First-principles data

formula; case; method; remark; stable charge state at the Si VBM [e]; most stable charge state for a Fermi level at the Si conduction-band edge [e]
a Si vacancy with added H near the interface of HfO2 on Si(001); 3.1 Å into the Si from interface 1, the upper (001) face of Si against HfO2; TASK; "one site in one model; shallow levels aren't counted; the passivant doesn't stay bonded at the defect; includes a wider rearrangement of the stack; its rebonding leaves an atom further out short of a bond; its depth differs with its charge"; 3; -1
oxygen vacancy with F added, close to the interface between SiO₂ and Si(001) (model 3); z = 0.3 Å into Si, with z = 0 at interface 1; HISS; "one site in one model; shallow levels aren't counted"; 1; -1